Calculated properties

- In4AlAs3Sb2 in R3m, +1.5% biaxial strain in the (0001) plane: r²SCAN N(E) within ~0.2 eV of E_F 0.033 states/eV per atom, strain energy E_s 4.471 meV/atom, mean in-plane stress σ_∥ (positive = tensile) 1.557 GPa
- KSrPdAg in Amm2: DFT-LDA N(E) within ~0.2 eV of E_F 0.324 states/eV per atom, Fermi velocity averaged over the Fermi surface 3.858 10⁵ m/s